At the r2SCAN+rVV10 level, the lanthanum bromide LaBr [P63/mmc] shows a net magnetization of 0.00 μB per atom.

According to r²SCAN, the sodium lead antimonide Na5PbSb [P4/mmm] has a net magnetization of 0.00 μB per atom.